the reaction H2* + Cl* → HCl* + H* on Ni(111) by rev-vdW-DF2 (remark: not checked against measurements) -> ΔrE for separately adsorbed species 0.87 eV
ordered Ge0.25Si0.75 (P-4m2), Ge-site Mn (Mn(Ge)), an ordered alloy by DD-RSH-CAM -> shortest Mn–Si separation, defect charge +1 2.53 Å, Mn dopant offset from the lattice site at q = +1 0.05 Å, shortest Mn–Si separation, defect charge 0 2.51 Å, Mn dopant offset from the lattice site at q = 0 0.05 Å, shortest Mn–Si separation, defect charge -1 2.47 Å, Mn dopant offset from the lattice site at q = -1 0.03 Å
Pca2₁ Hf0.5Zr0.5O2, (011) film at -2% biaxial strain, one quasi-random Hf16Zr16O64 cell by r²SCAN+rVV10 (remark: not checked against measurements) -> calculated energy band gap 4.57 eV
erbium-doped tetragonal Hf0.5Zr0.5O2 (space group P42/nmc) with Er on 12.5% of its cation sites and compensating vacancies on 3.12% of its O sites, stress-free, one quasi-random Hf14Zr14Er4O62 cell by r²SCAN (remark: the same calculation in r2SCAN+rVV10 missed its lab check) -> total energy relative to the ferroelectric orthorhombic phase (Pca21) -6.0 meV per formula unit
HfSiO4 on (001) silicon, O atom (bonded to 1 Si at 1.63 Å and 2 Hf at 2.05 to 2.19 Å; 5.9 Å into the amorphous HfSiO4 from the interface) in a stack by PBEsol ΔSCF on HSE06 geometries (remark: atoms' shifts narrowly missed their lab check; one small model of the interface) -> O 1s chemical shift from the average binding energy in the bulk-like region of the amorphous HfSiO4 0.46 eV, initial-state component of the oxygen 1s chemical shift from the mean peak position inside the amorphous HfSiO4 0.42 eV, final-state term of ΔEB(O 1s) relative to the mean line inside the a-HfSiO4 0.04 eV
Mg in bcc Mo at the Σ = 3 symmetric tilt boundary, GB plane (112), rotation axis [1-10], one solute atom per 0.73 nm² by RPBE (remark: the same calculation in r2SCAN missed its lab check) -> segregation energy at the most stable site, relative to a substitutional site in bulk Mo (negative = favorable segregation) 0.00 eV
gaseous tris(dimethylamino)arsine (As(NMe2)3), N atom (bonded to 2 C and As; one of 3 alike), isolated molecule by PBEsol ΔSCF on r²SCAN+rVV10 geometries (remark: its lab check passed, but lacked some of these elements) -> N 1s core-electron binding energy (CEBE) relative to vacuum after calibration to a single measured line 403.78 eV, ΔEB(N 1s) relative to N bound to 3 H in NH3(g) -1.74 eV
bare W(110) versus amorphous Si3N4 with 4.3 NH2 and 4.3 NH per nm², initial uptake of bis(cyclopentadienyl)dihydridomolybdenum after the inhibitor acetylacetone (enol) (100 Pa; a layer with a one-molecule gap in each cell wherever it stays), precursor at 10 Pa by transition-state theory on optB88-vdW//r²SCAN+rVV10 (no better than guessing on published processes) (remark: r2SCAN+rVV10 missed its lab check on sticking probabilities; first steps on ideal surfaces, not a film's selectivity; one patch of a glass that a learned potential made; the slab has a lower form; this approach missed its lab check on selectivity; uptake on W(110) may be too high) -> log10 of the W(110)/Si3N4 uptake rate ratio at 150 °C 31.8, log10 of the W(110)/Si3N4 uptake rate ratio at 250 °C 26.8, log10 of the W(110)/Si3N4 uptake rate ratio at 350 °C 23.4
amorphous In-Ga-Zn oxide (In:Ga:Zn = 1:2:1), Ga atom (bonded to 5 O; 3.63 Å from the defect) at an O vacancy (charge 0; the missing O was bonded to 1 Ga and 3 Zn; nearest metals Zn at 1.5 Å, Zn at 1.6 Å, Zn at 1.6 Å, Ga at 2.7 Å and In at 3.5 Å) by r²SCAN (remark: not checked against measurements; a learned potential made the glass; with the core hole its sign may differ) -> initial-state Ga 1s core-level binding energy shift relative to the Ga average in the defect-free film -0.40 eV, initial-state chemical shift of the Ga 1s XPS binding energy from the same atom's defect-free value -0.11 eV
the reaction cyclo[CH(SiI3)CHCHCHCH]* → cyclo[CH(SiI2)CHCHCHCH]* + I* on Si-terminated MnP-type RhSi(011) (axes b < a < c) by harmonic transition-state theory on optB88-vdW//rev-vdW-DF2 (remark: the same calculation in rev-vdW-DF2 missed its lab check on barriers; the barrier may be too low, as DFT didn't follow the whole path) -> log10 of the forward rate coefficient in s⁻¹ at 200 °C 6.3, log10 of the forward rate coefficient in s⁻¹ at 300 °C 7.4, log10 of the forward rate coefficient in s⁻¹ at 400 °C 8.2, log10 of the reverse reaction rate per site in s⁻¹ at unit coverages and 300 °C -10.0, log10 of the reaction probability per incident gas molecule at 300 °C 0.0
gas-phase dissociative ionization e⁻ + InMe(OSiMe3) → InMe⁺ + OSiMe3 + 2 e⁻ by ωB97M-V//ωB97X-D3(BJ) (remark: not checked against measurements) -> 0 K thermochemical limit for the reaction 10.05 eV
tetragonal TiSrO3 (I4/mcm), titanium–oxygen divacancy (V(Ti)–V(O)), charge -1, spin 1/2, on the O site with 4 Sr and 2 Ti at a mean 2.49 Å, about C1 symmetry, nucleus: Sr with 11 O at 2.51 to 2.84 Å, 2.51 Å from the atom with the most spin by HSE06 (remark: this charge is never the stable one; some of the distortion may be the host's own; the isotropic part lacks core polarization) -> smallest-magnitude principal value of the ⁸⁷Sr hyperfine tensor 2.29 MHz, ⁸⁷Sr hyperfine principal value A2 (ordered by magnitude) 2.81 MHz, ⁸⁷Sr principal hyperfine coupling constant of largest magnitude 2.96 MHz